* m-HfO2, Al_Hf-Sc_Hf pair, charge -1, spin 1/2, about C1 symmetry, nucleus: Hf with 7 O at 2.03 to 2.29 Å, 2.12 Å from the atom with the most spin: hybrid DFT (HSE06) (remark: this charge is never the stable one) integrated spin magnetization in the atom's Voronoi volume -0.017 electrons, N_s↑ − N_s↓ in the atom's PAW sphere -0.001 electrons, N_p↑ − N_p↓ in the atom's PAW sphere -0.001 electrons, d-projected spin magnetization within the atom's PAW sphere -0.017 electrons
* alpha-quartz SiO2, S_O-V_O pair, charge +1, spin 1/2, about C1 symmetry, nucleus: Si with 2 O at 1.61 to 1.63 Å and 1 S at 2.10 Å, with the most spin: r2SCAN on HSE06 geometries (remark: this charge is never the stable one) integrated spin magnetization in the atom's Voronoi volume 0.661 electrons
* beta-Ga2O3 (C2/m), Au on Ga's site, charge +1, spin 1/2, on the Ga site with 6 O at a mean 2.00 Å, about C1 symmetry, nucleus: Au with 6 O at 1.99 to 2.25 Å, part of the defect and with the most spin: r2SCAN on HSE06 geometries integrated spin magnetization in the atom's Voronoi volume 0.389 electrons
* wurtzite AlN (P63mc), Y_Al-N_i pair, charge +1, spin 1, about C1 symmetry, nucleus: Y with 6 N at 2.14 to 2.64 Å, part of the defect, 2.31 Å from the atom with the most spin: DD-PBE0 on HSE06 geometries integrated spin magnetization in the atom's Voronoi volume 0.047 electrons
* ordered Hf0.5Zr0.5O2 (Pc), Rh_Hf defect, polar orthorhombic phase, Hf and Zr in alternate (001) planes, charge 0, spin 1/2, about C1 symmetry, nucleus: Zr with 7 O at 2.06 to 2.29 Å, 3.62 Å from the atom with the most spin: hybrid DFT (HSE06) integrated spin magnetization in the atom's Voronoi volume 0.006 electrons, N_s↑ − N_s↓ in the atom's PAW sphere 0.002 electrons, N_p↑ − N_p↓ in the atom's PAW sphere 0.001 electrons, d-projected spin magnetization within the atom's PAW sphere 0.004 electrons
* 4H-SiC, Be_Si-N_C pair, 4H polytype, charge 0, spin 1/2, on the hexagonal site of C and the hexagonal site of Si, about Cs symmetry, nucleus: Si with 4 C at 1.86 to 1.91 Å, 1.86 Å from the atom with the most spin, mean of 2 alike: r2SCAN on HSE06 geometries integrated spin magnetization in the atom's Voronoi volume 0.004 electrons
* alpha-Al2O3 (R-3c), Hf_Al-Y_Al pair, charge 0, spin 1/2, about C3 symmetry, nucleus: Y with 6 O at 2.09 to 2.28 Å, part of the defect, 2.82 Å from the atom with the most spin: r2SCAN on HSE06 geometries integrated spin magnetization in the atom's Voronoi volume 0.169 electrons
* beta-Si3N4 (P63/m), B on Si's site next to Si on N's site, charge +1, spin 1/2, on the N site with 3 Si at a mean 1.73 Å, about C1 symmetry, nucleus: Si with 3 N at 1.70 to 1.73 Å and 1 Si at 2.21 Å, 2.21 Å from the atom with the most spin: DD-PBE0 on HSE06 geometries integrated spin magnetization in the atom's Voronoi volume 0.026 electrons
* cubic diamond (C), Au_C defect, charge +2, spin 1/2, about C3v symmetry, nucleus: Au with 7 C at 1.89 to 2.54 Å, part of the defect, 1.89 Å from the atom with the most spin: PBEsol on HSE06 geometries integrated spin magnetization in the atom's Voronoi volume 0.165 electrons
* monoclinic ZrO2 (P21/c), Hf on Zr's site next to Ti on Zr's site, charge -1, spin 1/2, about C1 symmetry, nucleus: Hf with 7 O at 2.07 to 2.26 Å, part of the defect, 3.43 Å from the atom with the most spin: PBEsol on HSE06 geometries integrated spin magnetization in the atom's Voronoi volume 0.001 electrons
* HfSiO4 (I41/amd), La on Hf's site next to La on Hf's site, charge 0, spin 1, about C1 symmetry, nucleus: La with 8 O at 2.27 to 2.52 Å, part of the defect, 6.05 Å from the atom with the most spin: r2SCAN on HSE06 geometries (remark: the defect's images may have set the spin's place) integrated spin magnetization in the atom's Voronoi volume 0.016 electrons
* diamond cubic Si, Sn_Si-Te_Si pair, charge +1, spin 1/2, about C3v symmetry, nucleus: Si with 4 Si at 2.35 to 2.36 Å, 4.47 Å from the atom with the most spin, mean of 3 alike: hybrid DFT (HSE06) (remark: probably depends on the cell's size) integrated spin magnetization in the atom's Voronoi volume 0.002 electrons, N_s↑ − N_s↓ in the atom's PAW sphere 0.002 electrons